rhombohedral BaBiO3, +1.12% shear strain between [1-100] and [0001]
functional: v2-sregTM
remark: doubtful: the cells may differ in a second way, such as a distortion that only some of them made, so their differences needn't come from the stated change
computed Eg (direct): 1.190 eV

monoclinic Zr4Se3S5 (space group Cm, #8)
functional: HSE06+D3(BJ)
computed Eg (direct): 1.191 eV
mh* (harmonic average over directions): 0.488 mₑ

RbNaCdS2 (space group I-4m2)
functional: GW (G0W0 from HSE06)
computed Eg (direct): 3.257 eV

orthorhombic BeSiN2 (space group Pna21, #33)
functional: DD-RSH-CAM
computed Eg (direct): 7.800 eV

Sr2STe (space group R-3m), on the lattice of Ca2STe
functional: r2SCAN
computed Eg (direct): 2.304 eV

LiIBr2 (space group P63/mmc)
functional: HISS
computed Eg (direct): 2.311 eV
mh* (harmonic average over directions): 1.089 mₑ
C11: 20.92 GPa
C12: 8.24 GPa
C13: 11.45 GPa
C33: 94.06 GPa

MgCdS2 (space group P-4m2), -1.2% biaxial strain in the (001) plane
functional: PBEsol
computed Eg (direct): 2.021 eV

Cd3Zn3S2Te4 (space group Cm)
functional: mTASK
computed Eg (direct): 1.540 eV